{"compound": "monoclinic ZrTiSn₂Se₈", "space_group": "P2/m, no. 10", "method": "LDA (VWN)", "N(E) within ~0.4 eV of EF [states/eV per atom]": 0.346}
{"compound": "rocksalt zirconium mononitride", "space_group": "Fm3̄m, no. 225", "system": "Ti-for-Zr substitution (Ti(Zr)), on 1 of 16 sublattice sites", "method": "PBEsol", "N(E) within ~0.4 eV of EF [states/eV per atom]": 0.321}
{"compound": "orthorhombic Ni₂GeSi", "space_group": "Pmm2, no. 25", "system": "neutral H interstitial defect (Hᵢ), supercell of 32 atoms", "method": "r2SCAN", "N(E) within ~0.4 eV of EF [states/eV per atom]": 0.413}
{"compound": "triclinic NiAl₇", "space_group": "P1̄, no. 2", "system": "neutral Al vacancy (V(Al)) (next to 11 Al and 1 Ni), supercell of 32 atoms", "method": "r2SCAN", "N(E) within ~0.4 eV of EF [states/eV per atom]": 0.397}
{"compound": "monoclinic tetratantalum hafnium pentacarbide", "space_group": "C2/m, no. 12", "system": "neutral C vacancy (V(C)) (next to 2 Hf and 4 Ta), supercell of 30 atoms", "method": "r2SCAN+D3(BJ)", "N(E) within ~0.4 eV of EF [states/eV per atom]": 0.282}
{"compound": "trigonal TaWMo₂S₈", "space_group": "P3m1, no. 156", "system": "Sb-for-S substitution (Sb(S)) (site 4 of 8), 4.17% Sb doping", "method": "r2SCAN+D3(BJ)", "remark": "doubtful: the average over energy may be far from the value at the Fermi level itself, and can even change the other way", "N(E) within ~0.4 eV of EF [states/eV per atom]": 0.184}
{"compound": "orthorhombic Ag₂Ta₂S₃Te₃", "space_group": "Amm2, no. 38", "method": "PBE", "N(E) within ~0.4 eV of EF [states/eV per atom]": 0.186}
{"compound": "trigonal VMo₃N₄", "space_group": "P3̄m1, no. 164", "system": "F-for-N substitution (F(N)) (next to 6 Mo), doped with 25% fluorine and biaxially strained by -1% in the (0001) plane", "method": "WC", "N(E) within ~0.4 eV of EF [states/eV per atom]": 0.497}